Compound & Symmetry & Case & Theory & Remark & Result \\
\hline
monoclinic Ti₂HfPb₃O₉ & Pm, #6 & - & DFT-PBEsol & doubtful & orientationally averaged effective hole mass (harmonic average) 0.504 m_e \\
hexagonal Zn₃LaSi₂ & P6/mmm, #191 & - & DFT-r2SCAN & - & DOS within ~0.2 eV of EF 0.421 states/eV per atom \\
monoclinic Cs₂Rb₂Se₃S₃ & Cm, #8 & - & DFT-PBE & - & CBM effective mass 0.66 m_e \\
rhombohedral Ga₂TeSe & R3m, #160 & - & PET-OMAD-S+D3(BJ) (machine-learned potential) & - & volume per atom 25.3 Å³/atom \\
TiSiO4 & C2 & - & DFT-PBEsol & - & lowest ω_opt(Γ) (< 0 if imaginary) 29.23 cm^-1 \\
tetragonal Pt₆FeMn & P4/mmm, #123 & - & PET-OMat-S (machine-learned potential) & without LO-TO splitting & maximum zone-center phonon frequency (no LO-TO splitting) 197 cm^-1 \\
monoclinic Ge₃Si₃N₈ & C2, #5 & +3% biaxial strain in the (001) plane & DFT-PBEsol & - & a 9.646 angstrom; b-axis length 6.837 angstrom; unit-cell parameter c 6.622 angstrom; ρ_calc 4.523 g/cc; mean distance to the closest neighbouring atom 1.782 angstrom; minimum distance from Si to its nearest neighbors 1.736 angstrom \\
PtPdSi & F-43m & -1.5% biaxial strain in the (001) plane & PET-MAD-S 1.6 (machine-learned potential) & - & strain energy per atom 3.813 meV per atom; mean in-plane stress σ∥ (positive = tensile) -2.461 GPa \\